Simulation summary

Within r2SCAN meta-GGA, Tc2Be17 (space group R-3m) is found to have a ΔEf of -0.2 eV per atom. Within r2SCAN meta-GGA, SrMo2O5 (space group R3m) is found to have a ΔEf of -2.5 eV per atom. BeSnBi2 (space group P-3m1) was studied in r2SCAN+rVV10, where its ΔEf equals 0.1 eV per atom. Within r2SCAN meta-GGA, NbMoSn2 (space group Pmma) is found to have a ΔEf of 0.0 eV per atom. Within r2SCAN+rVV10, Bi2IrVTe6 (space group P2_1) is found to have a ΔEf of -0.3 eV per atom. Within r2SCAN+rVV10, GaHfSbO6 (space group Pca2_1) is found to have a ΔEf of -2.5 eV per atom. MnCo2Ir (space group P4/mmm) was studied in r2SCAN meta-GGA, where its ΔEf equals -0.2 eV per atom. Within r2SCAN meta-GGA, CuGa3O3 (space group P6_3/m) (spin polarization neglected) is found to have a ΔEf of -1.0 eV per atom.